DFT results

Within transition-state theory on HSE06-D3(BJ)//r2SCAN+rVV10, the reaction Si-H* + Hf(MeCp)2Me(OMe) → Si-Hf(MeCp)2(OMe)* + CH4 (ligand exchange on a hydrogen-ended surface) on H-terminated Si(100)-(2×1) with one H per dimer atom (1.18 nm² cell) (remark: not checked against measurements) is found to have a base-10 logarithm of the rate constant (s⁻¹) at 100 °C, with the adsorbed state as the initial state of -3.4, a base-10 logarithm of the rate constant (s⁻¹) at 200 °C, with the adsorbed state as the initial state of 0.2, a base-10 logarithm of the rate constant (s⁻¹) at 300 °C, with the adsorbed state as the initial state of 2.5 and a base-10 logarithm of the rate constant (s⁻¹) at 400 °C, with the adsorbed state as the initial state of 4.1. The reaction Si3H8(g) + H* → SiH3* + Si2H6(g) (exchange with a surface group; the molecule's Si atom gives one of its own H atoms to the leaving group, and takes the surface's) at a surface Ge atom next to Si on H/Si(001)-(2×1) (2.36 nm² cell) was studied in transition-state theory on HSE06-D3(BJ)//r2SCAN+rVV10 (remark: not checked against measurements), where its base-10 logarithm of the rate constant (s⁻¹) at 800 °C, with the adsorbed state as the initial state equals 4.6 and its base-10 logarithm of the rate constant (s⁻¹) at 1000 °C, with the adsorbed state as the initial state equals 5.9. Within transition-state theory on RPBE//r2SCAN+rVV10, the etch step (*O)Si(OH)3 + H2O(g) + H2O(g) → *OH + H2O(g) + Si(OH)4(g) (H2O breaking the last Si-O back bond, with a second H2O as the proton's relay; once the site has reacted with 2 H2O) on amorphous SiO2 with a surface OH concentration of 4.1 × 10¹⁴ cm⁻² (at the Si that starts bonded to O at 1.61, O at 1.61, O at 1.63 and O at 1.65 Å, whose 1.63 Å bond breaks, 1.45 nm² cell) (remark: r2SCAN+rVV10 missed its lab check on barriers; a higher saddle may lie on the way; one patch of a glass that a learned potential made; one site of one small amorphous model; the products lie above the transition state; the surface is metastable, as it has a lower form) is found to have a log10 of the forward rate constant (s⁻¹) at 25 °C, starting from the adsorbed reactant of -21.2 and a log10 of the forward rate constant (s⁻¹) at 250 °C, starting from the adsorbed reactant of -7.7.